{"formula": "hexagonal La2O3", "sg": "P-3m1", "case": "Ti on La's site, charge +2, spin 1/2, about Cs symmetry", "xc": "DD-PBE0 on HSE06 geometries", "total spin-up minus spin-down population of the La atoms [electrons]": 0.00, "total spin-up minus spin-down population of the O atoms [electrons]": 1.01, "total spin-up minus spin-down population of the Ti atoms [electrons]": -0.01}
{"formula": "monoclinic O2Zr", "sg": "P21/c", "case": "La–N complex (LaZr–NO), S = 1/2 center of charge +3 and roughly C1 symmetry, on the O site coordinated by 3 Zr at 2.09 Å on average", "xc": "PBEsol on HSE06 geometries", "total spin-up minus spin-down population of the La atoms [electrons]": 0.00, "total spin-up minus spin-down population of the N atoms [electrons]": 0.59, "total spin-up minus spin-down population of the O atoms [electrons]": 0.37, "total spin-up minus spin-down population of the Zr atoms [electrons]": 0.04}